With r²SCAN+U, we obtain for NpV$_{2}$O$_{6}$ (C2/m, No. 12) a nearest-neighbour V–O distance of 1.85 Å and a nearest-neighbour Np–O distance of 2.24 Å.